First-principles data

According to DFT-r2SCAN, ZnS (space group P63mc) (wurtzite structure, in tension along [10-10], other stresses relaxed) has a d(Zn–S) of the most stretched bond at tensile strain ε = 0% of 2.335 Å, a d(Zn–S) of the most stretched bond at tensile strain ε = 1% of 2.343 Å, a d(Zn–S) of the most stretched bond at tensile strain ε = 2.5% of 2.355 Å, a d(Zn–S) of the most stretched bond at tensile strain ε = 5% of 2.378 Å, a d(Zn–S) of the most stretched bond at tensile strain ε = 7.5% of 2.408 Å and a d(Zn–S) of the most stretched bond at tensile strain ε = 10% of 2.445 Å.
At the DFT-r2SCAN level, a Ti atom occupying an In lattice site complexed with a Zn atom occupying an In lattice site in bixbyite In2O3 (space group Ia-3, no. 206) (ground-state structure at each charge state q) (remark: not checked against measurements) shows a relaxation volume in charge state 0 of -10.4 Å3, a lower bound over defect orientations of the formation energy change per unit tensile biaxial strain in the (001) plane, defect charge 0 of 97 meV/%, a maximum dE_f/dε over defect orientations for biaxial tensile strain in the (001) plane, charge state 0 of 119 meV/%, a lowest slope of formation energy vs. tensile strain among defect orientations, uniaxial stress along [110], charge 0 of 15 meV/% and a maximum ∂E_form/∂ε over orientations, uniaxial tension along [110] with lateral relaxation, charge state 0 of 66 meV/%.
At the r2SCAN on r2SCAN+rVV10 geometries level, a Cl atom (bonded to 3 Rh of the surface; one of 2 alike) of reacted MoOCl4 (split into Cl2MoO (on Rh) and 2 × Cl (on Rh)) on adsorbate-free Rh(111) (areal coverage of 1.01 per square nanometer) (remark: other products may be lower) shows a Bader charge on Cl in the ground state of -0.40 e, a final-state Bader charge of Cl, including the core-hole charge of 0.00 e, an adsorbate Bader electron gain in the core-hole state (overstates charge transfer) of 0.68 and a difference between the highest and lowest initial-state Cl 2p3/2 shifts of like atoms of 0.06 eV.
According to LDA on PBEsol geometries, Zr randomly substituted for Al in RuAl (space group Pm-3m, no. 221) (Al-site fraction 6%, overall site fraction 2.8/100) has a DOS at EF of 0.81 states/(eV atom).
At the B2GP-PLYP-D3(BJ)//ωB97X-D3(BJ) level, the gas-phase dissociative ionization e⁻ + SbCl2(OiPr) → SbCl(OiPr) + Cl⁺ + 2 e⁻ (remark: not checked against measurements) shows a reaction threshold energy from thermochemistry at 0 K of 16.42 eV.
According to r2SCAN+rVV10//rev-vdW-DF2, H atom transfer from adsorbed CH3O to the Si-terminated Mo5Si3(110) surface, leaving HCHO* (remark: not checked against measurements) has a surface reaction energy ΔE, each adsorbate in its own cell of -0.07 eV.
At the DFT-r2SCAN level, wurtzite CdSe (P6₃mc) with an In-for-Cd substitution of 6.25%, 1.1×10²¹ per cm³ (periodically repeated neutral impurity, at the pure host's r2SCAN+rVV10 lattice constants, SOC not included) (remark: the same calculation in HSE06 missed its lab check; the Fermi level is uncertain) shows a Fermi energy measured from the top of the valence band of 2.335 eV and an increase in the optical absorption threshold energy of 1.272 eV.
According to PBEsol on HSE06 geometries, a Mg atom occupying an Al lattice site complexed with a Zn atom occupying an Al lattice site in AlN (charge 0, spin 1, about Cs symmetry, nucleus: N with 3 Al at 1.86 to 1.89 Å and 1 Zn at 1.93 Å, 3.18 Å from the atom with the most spin, mean of 2 alike) has an isotropic hyperfine parameter A_iso of ¹⁴N of 1.47 MHz, a ¹⁴N anisotropic hyperfine constant b (A∥ = a + 2b) of 2.09 MHz, an e²Qq/h (¹⁴N) of 1.13 MHz and a spin density integrated over the atom's Voronoi cell of 0.132 electrons.
At the rev-vdW-DF2//r2SCAN+rVV10 level, the reaction Hf* + F* + H(Me2amd)(g) → Hf(Me2amd)* + HF(g) (Me2amd = N,N'-dimethylacetamidinate) at a top Hf atom (originally bonded to 6 F; already out on the surface, 6.3 Å from its lattice site) on fluorinated monoclinic HfO2(-111), with 18.3 F per nm² (in a rebuilt form of the surface, 1.31 nm² cell) (remark: not checked against measurements; the surface has many rebuilt forms, and lower ones may exist; the surface is metastable, as it has a lower form) shows a reaction energy ΔE for taking up the ligand of 0.18 eV.
According to LAK ΔSCF on r2SCAN geometries, an O atom (neighbours Ga at 1.76 Å (which has 4 O), Ga at 1.90 Å (4 O), Ga at 2.05 Å (6 O); 3.6 Å from the defect) at an O vacancy with one H 2.3 Å away (charge -1; as H on metal; the missing O was bonded to 3 Ga; the metals nearest to the vacant site are Ga at 1.0 Å, Ga at 1.7 Å, Ga at 3.0 Å, Ga at 3.5 Å and Ga at 3.6 Å) in amorphous Ga2O3 (remark: not checked against measurements; a learned potential made the glass; metals trap two of the electrons; includes a lasting rearrangement of the glass; without the cell's charged background, about 0.2 eV higher per unit of positive charge) has an O 1s XPS binding energy shift vs. the mean over O atoms in the defect-free film of -0.72 eV.
According to r2SCAN+rVV10, wz-Al0.75Sc0.25N:Mg,Hf with 2.08% Mg and 2.08% Hf as percentages of all cation sites (zero stress, single Al34Sc12HfMgN48 SQS, homogeneous polarization switching via the nonpolar h-BN-like phase) has a mean distance moved by the anions relative to the cations of 1.085 Å and an effective charge of an anion over its travel of -3.00 e.
According to harmonic transition-state theory on optB88-vdW//rev-vdW-DF2, the reaction AlCl3* → AlCl2* + Cl* on Al-terminated Al3Ti(110) precovered with 3.6 CH3CH(CH3)O per nm² (1.4 nm² cell) (remark: the same calculation in rev-vdW-DF2 missed its lab check on clean surfaces' barriers; the layer rearranges into a higher form than its reference, and a lower one may exist; no saddle was found on the path; may be too fast, as any rise to the separated fragments isn't counted) has a common logarithm of the reaction probability per surface collision from the gas phase at 300 °C, layer blocking not included of 0.0.
According to HSE06 on r2SCAN geometries, a Zn atom (bonded to 4 O; 3.45 Å from the defect) at interstitial H (charge +1; as a hydroxyl; nearest metals Zn at 2.3 Å, Zn at 2.4 Å, Zn at 2.6 Å, Zn at 2.7 Å and Zn at 2.8 Å) in amorphous indium zinc oxide with an atomic In:Zn ratio of 1:5 (remark: such values missed their lab check; a learned potential made the glass; includes a lasting rearrangement of the glass) has a ⁶⁷Zn quadrupolar coupling constant C_Q of 14.1 MHz.
According to r2SCAN + one-dimensional multiphonon theory with HSE06 coupling, an Y atom occupying an Al lattice site complexed with an O vacancy in corundum (Al2O3) (overall spin moment 1 μB when the defect charge is +1, 0 μB when it is 0) (remark: other routes probably dominate; such values missed their lab check badly, and real capture can be far faster) has a direct nonradiative multiphonon electron capture cross section at T = 300 K, initial charge state +1 of 1.6e-19 cm².
According to DFT-HSE06, a vanadium atom occupying a Ga lattice site in GaP (ground-state structure at each charge state q) (remark: not checked against measurements) has an ε(0/-1) − E_VBM at ΔV/V = -1.5% (hydrostatic) of 1.635 eV, an ε(0/-1) − E_VBM at ΔV/V = +1.5% (hydrostatic) of 1.608 eV, a defect level (0/-1) above Ev with -2% biaxial strain in the (001) plane, in the energetically preferred orientation of 1.533 eV, a defect level (0/-1) above Ev with +2% biaxial strain in the (001) plane, in the energetically preferred orientation of 1.419 eV, a defect level E(0/-1) − Ev in the most stable orientation, uniaxially stressed along [110] to -1% strain of 1.554 eV and a defect level E(0/-1) − Ev in the most stable orientation, uniaxially stressed along [110] to +1% strain of 1.556 eV.
At the DFT-r2SCAN level, Bi on Si's site in TiSi2 (space group Cmcm) (the lowest of the inequivalent sites, rich limits set by the pure elements or spontaneous vacancies, ignoring other compounds) (remark: not checked against measurements) shows a defect formation energy of dissolved Bi, Ti-rich chemical potentials, bulk Bi reference of 2.31 eV and a defect formation energy of dissolved Bi, Si-rich chemical potentials, bulk Bi reference of 3.01 eV.
At the LAK with a full core hole on r2SCAN geometries level, an O atom (of a hydroxyl; neighbours In at 2.12 Å (which has 6 O), In at 2.14 Å (6 O); H at 0.978 Å; 0.98 Å from the defect) at interstitial H (charge +1; as a hydroxyl; nearest metals Zn at 2.3 Å, In at 2.5 Å, In at 2.6 Å, In at 2.8 Å and In at 2.9 Å) in amorphous In-Zn oxide (In:Zn = 1:2) (1 eV broadening, energy scale calibrated to ZnO's measured peak) (remark: not checked against measurements; a learned potential made the glass) shows an O K-edge σ_abs at peak 1 of 4 of 0.68 Mb, a cross section at the 2nd of 4 maxima in the O K-edge NEXAFS of 1.01 Mb, an O K-edge XANES peak cross-section (peak 3 of 4) of 0.98 Mb and an O K-edge absorption cross section at the 4th of 4 peaks of 0.99 Mb.
At the r2SCAN with semicore states level, an O atom (bonded to 3 Ga and 1 Zn at 1.92 to 2.18 Å) in amorphous gallium zinc oxide with an atomic Ga:Zn ratio of 1:1 (undefected host, quenched structure no. 3) (remark: such values missed their lab check; a learned potential made the glass) shows an electric quadrupole coupling constant C_Q of the O-17 nucleus of 2.68 MHz.
At the harmonic transition-state theory on optB88-vdW//rev-vdW-DF2 level, the reaction (EtCp)* → cyclo[C(CHCH3)CHCHCHCH]* + H* on Al-terminated Ni2Al3(10-11) (remark: the same calculation in rev-vdW-DF2 missed its lab check on barriers) shows a base-10 logarithm of the forward reaction rate constant in s⁻¹ at 200 °C of 3.6, a base-10 logarithm of the forward reaction rate constant in s⁻¹ at 300 °C of 5.3, a base-10 logarithm of the forward reaction rate constant in s⁻¹ at 400 °C of 6.5 and a log10 of the reverse rate constant in s⁻¹ at 300 °C, per site at unit coverages of 1.2.
According to TASK, a Ge dangling bond (backed by two Si and one Ge) with added OH near the interface of SiO2 on relaxed Si0.5Ge0.5(001) (0.9 Å from interface 1 on the Si0.5Ge0.5 side) (remark: one site in one model; one charge is only metastable; a lower structure may be missing; the passivant also bonds to other atoms; its rebonding leaves an atom further out short of a bond; the same calculation in HSE06 missed its lab check) has an energy of the +2/+1 transition level relative to the valence-band edge of Si0.5Ge0.5 of -0.44 eV, an energy of the +2/0 transition level relative to the valence-band edge of Si0.5Ge0.5 of -0.72 eV and an energy of the +1/0 transition level relative to the valence-band edge of Si0.5Ge0.5 of -1.00 eV.
At the HSE06 on r2SCAN geometries level, a Zn atom (bonded to 5 O; 3.72 Å from the defect) at an O vacancy holding one H (charge -1; as H on metal; the missing O was bonded to 2 In, 1 Ga and 1 Zn; nearest metals Ga at 1.6 Å, In at 2.1 Å, In at 2.2 Å, Zn at 2.9 Å and Zn at 3.0 Å) in amorphous In-Ga-Zn oxide (In:Ga:Zn = 3:2:1) (remark: such values missed their lab check; a learned potential made the glass; it may ionize in a larger cell; metals trap two of the electrons, and in HSE06 such forms are almost never as stable as charge +1) shows a ⁶⁷Zn quadrupolar coupling constant C_Q of 7.0 MHz.
According to HSE06 on r2SCAN geometries, an In atom (neighbours O at 2.12, 2.16, 2.18 and 2.31 Å; nearest metal Ga at 3.01 Å; 2.99 Å from the defect) with the most spin in its sphere at an O vacancy holding one H (charge 0; as H on metal; the missing O was bonded to 3 In; nearest metals In at 2.3 Å, In at 2.3 Å, In at 3.0 Å, Zn at 3.2 Å and Ga at 3.2 Å) in amorphous InGaZnO4 of low density (4.75 g/cm³) (remark: not checked against measurements; a learned potential made the glass; this method's Ga and In couplings were 30 to 70% too small in two measured radicals; the isotropic part lacks core polarization; this form is never the stable one in HSE06) has a ¹¹⁵In isotropic hyperfine coupling constant of 5793 MHz, a ¹¹⁵In hyperfine coupling tensor principal component (smallest in magnitude) of 5704 MHz, a principal ¹¹⁵In hyperfine coupling constant of intermediate magnitude of 5722 MHz and a strongest principal hyperfine coupling to the indium-115 nucleus of 5954 MHz.
At the DFT-HSE06 level, an interstitial O2 molecule in amorphous In-Zn oxide (In:Zn = 1:3) (mean over sites beside voids) (remark: a learned potential made the glass; not checked against measurements, and a related check on crystals missed) shows an effective correlation energy U of 0.51 eV.
At the level of a collision-limit estimate on r2SCAN-D4//PBE0-D3(BJ), the gas-phase reaction TaF5(AsH3) → TaF5 + AsH3 (remark: not checked against measurements; at the collision or kT/h limit) shows an upper bound on log10(k∞/s⁻¹) at 300 °C of 13.1.